Q: What does r2SCAN meta-GGA give for Mg2Zr2GaAl (No. 187)?
A: The mean Bader charge on magnesium atoms is 1.49 e, the mean Bader charge on zirconium atoms is 0.74 e, the mean Bader charge on gallium atoms is -2.24 e and the mean Bader charge on aluminum atoms is -2.21 e.

Q: What does r2SCAN meta-GGA give for Ca2RhZn6 (P-3m1)?
A: The mean Bader charge on calcium atoms is 1.36 e, the mean Bader charge on rhodium atoms is -1.16 e and the mean Bader charge on zinc atoms is -0.26 e.

Q: What does r2SCAN+U give for Fe15O16 (No. 1)?
A: The mean Bader charge on iron atoms is 1.47 e and the mean Bader charge on oxygen atoms is -1.38 e.

Q: What does r2SCAN+rVV10 give for C6H18Cl2N18NiO4 (No. 143)?
A: The mean Bader charge on nickel atoms is 1.22 e, the mean Bader charge on carbon atoms is 1.35 e, the mean Bader charge on oxygen atoms is -1.06 e, the mean Bader charge on nitrogen atoms is -0.83 e, the mean Bader charge on hydrogen atoms is 0.40 e and the mean Bader charge on chlorine atoms is 1.28 e.

Q: What does r2SCAN+rVV10 give for Be(IO3)2 (No. 15)?
A: The mean Bader charge on beryllium atoms is 1.77 e, the mean Bader charge on iodine atoms is 2.73 e and the mean Bader charge on oxygen atoms is -1.21 e.

Task: estimate the r2SCAN meta-GGA result for Y3Cu2Ga9 (Immm).
Answer: mean Bader charge on yttrium atoms 1.58 e, mean Bader charge on copper atoms -0.44 e and mean Bader charge on gallium atoms -0.43 e

Task: estimate the r2SCAN meta-GGA result for Ba3Nb4O12 (No. 229).
Answer: mean Bader charge on barium atoms 1.57 e, mean Bader charge on niobium atoms 2.68 e and mean Bader charge on oxygen atoms -1.29 e

Task: estimate the r2SCAN+U result for BaCoPuO5 (C2/c).
Answer: mean Bader charge on barium atoms 1.63 e, mean Bader charge on cobalt atoms 1.39 e, mean Bader charge on plutonium atoms 2.68 e and mean Bader charge on oxygen atoms -1.14 e

Q: What does r2SCAN meta-GGA give for Na2Ba4Tc2O11 (No. 38)?
A: The mean Bader charge on sodium atoms is 0.87 e, the mean Bader charge on barium atoms is 1.60 e, the mean Bader charge on technetium atoms is 2.46 e and the mean Bader charge on oxygen atoms is -1.19 e.

Task: estimate the r2SCAN meta-GGA result for Ac3MoO6Cl3 (No. 176).
Answer: mean Bader charge on actinium atoms 2.33 e, mean Bader charge on molybdenum atoms 2.80 e, mean Bader charge on oxygen atoms -1.24 e and mean Bader charge on chlorine atoms -0.78 e

Q: What does r2SCAN+rVV10 give for C4H3N3O4Zn (No. 29)?
A: The mean Bader charge on zinc atoms is 1.35 e, the mean Bader charge on carbon atoms is 1.03 e, the mean Bader charge on oxygen atoms is -0.88 e, the mean Bader charge on nitrogen atoms is -0.78 e and the mean Bader charge on hydrogen atoms is 0.13 e.

Task: estimate the r2SCAN meta-GGA result for CuAl (No. 129).
Answer: mean Bader charge on copper atoms -1.12 e and mean Bader charge on aluminum atoms 1.12 e

Task: estimate the r2SCAN meta-GGA result for Ac(HSO4)3 (No. 173).
Answer: mean Bader charge on actinium atoms 2.53 e, mean Bader charge on hydrogen atoms 0.65 e, mean Bader charge on sulfur atoms 4.08 e and mean Bader charge on oxygen atoms -1.39 e

Q: What does r2SCAN meta-GGA give for KMg3(CO3)4 (No. 155)?
A: The mean Bader charge on potassium atoms is 0.87 e, the mean Bader charge on magnesium atoms is 1.79 e, the mean Bader charge on carbon atoms is 2.42 e and the mean Bader charge on oxygen atoms is -1.32 e.

Q: What does r2SCAN meta-GGA give for TaNb2Sb (No. 131)?
A: The mean Bader charge on tantalum atoms is 0.28 e, the mean Bader charge on niobium atoms is 0.42 e and the mean Bader charge on antimony atoms is -1.11 e.

Task: estimate the r2SCAN meta-GGA result for Y3NbO7 (No. 20).
Answer: mean Bader charge on yttrium atoms 2.25 e, mean Bader charge on niobium atoms 2.90 e and mean Bader charge on oxygen atoms -1.38 e

Task: estimate the r2SCAN meta-GGA result for NdNiGa (Pnma).
Answer: mean Bader charge on neodymium atoms 1.30 e, mean Bader charge on nickel atoms -0.80 e and mean Bader charge on gallium atoms -0.50 e

Task: estimate the r2SCAN meta-GGA result for Ni5CuB2 (No. 71).
Answer: mean Bader charge on nickel atoms 0.06 e, mean Bader charge on copper atoms 0.02 e and mean Bader charge on boron atoms -0.16 e

Q: What does r2SCAN+rVV10 give for KHfPS5 (No. 12)?
A: The mean Bader charge on potassium atoms is 0.85 e, the mean Bader charge on hafnium atoms is 2.21 e, the mean Bader charge on phosphorus atoms is 1.62 e and the mean Bader charge on sulfur atoms is -0.94 e.

Q: What does r2SCAN+rVV10 give for C9H14ClNO4 (No. 2)?
A: The mean Bader charge on carbon atoms is 0.01 e, the mean Bader charge on hydrogen atoms is 0.14 e, the mean Bader charge on oxygen atoms is -1.05 e, the mean Bader charge on nitrogen atoms is -1.17 e and the mean Bader charge on chlorine atoms is 3.31 e.

Task: estimate the r2SCAN meta-GGA result for Ti3Cu4Si6 (No. 139).
Answer: mean Bader charge on titanium atoms 1.33 e, mean Bader charge on copper atoms -0.27 e and mean Bader charge on silicon atoms -0.49 e

Q: What does r2SCAN meta-GGA give for ZrRh2Zn (No. 123)?
A: The mean Bader charge on zirconium atoms is 1.69 e, the mean Bader charge on rhodium atoms is -0.94 e and the mean Bader charge on zinc atoms is 0.20 e.

Q: What does r2SCAN meta-GGA give for Y2NiPt3Ge4 (No. 115)?
A: The mean Bader charge on yttrium atoms is 1.82 e, the mean Bader charge on nickel atoms is -0.21 e, the mean Bader charge on platinum atoms is -1.37 e and the mean Bader charge on germanium atoms is 0.17 e.

Q: What does r2SCAN meta-GGA give for YbCu2Ge2 (No. 139)?
A: The mean Bader charge on ytterbium atoms is 1.46 e, the mean Bader charge on copper atoms is -0.14 e and the mean Bader charge on germanium atoms is -0.59 e.

Q: What does r2SCAN meta-GGA give for Co4Ni8Pt (C2/m)?
A: The mean Bader charge on cobalt atoms is 0.23 e, the mean Bader charge on nickel atoms is -0.02 e and the mean Bader charge on platinum atoms is -0.75 e.

Task: estimate the r2SCAN meta-GGA result for Ca2Pt3ZnGa4 (No. 115).
Answer: mean Bader charge on calcium atoms 1.45 e, mean Bader charge on platinum atoms -1.44 e, mean Bader charge on zinc atoms 0.06 e and mean Bader charge on gallium atoms 0.34 e

Task: estimate the r2SCAN meta-GGA result for ThNiAl (P-62m).
Answer: mean Bader charge on thorium atoms 1.36 e, mean Bader charge on nickel atoms -1.77 e and mean Bader charge on aluminum atoms 0.41 e

Task: estimate the r2SCAN meta-GGA result for YbPdGe (No. 44).
Answer: mean Bader charge on ytterbium atoms 1.46 e, mean Bader charge on palladium atoms -0.94 e and mean Bader charge on germanium atoms -0.51 e

Q: What does r2SCAN+U give for MnTi(SO4)3 (No. 161)?
A: The mean Bader charge on manganese atoms is 1.68 e, the mean Bader charge on titanium atoms is 2.49 e, the mean Bader charge on sulfur atoms is 4.13 e and the mean Bader charge on oxygen atoms is -1.38 e.

Q: What does r2SCAN meta-GGA give for kotulskite (PdTe) (No. 194)?
A: The mean Bader charge on palladium atoms is -0.11 e and the mean Bader charge on tellurium atoms is 0.11 e.

Q: What does r2SCAN meta-GGA give for YCuMg30O32 (P4/mmm)?
A: The mean Bader charge on yttrium atoms is 2.12 e, the mean Bader charge on copper atoms is 0.63 e, the mean Bader charge on magnesium atoms is 1.74 e and the mean Bader charge on oxygen atoms is -1.72 e.

Task: estimate the r2SCAN+rVV10 result for Tl2Mn2InSe6 (No. 12).
Answer: mean Bader charge on thallium atoms 0.57 e, mean Bader charge on manganese atoms 1.19 e, mean Bader charge on indium atoms 1.22 e and mean Bader charge on selenium atoms -0.79 e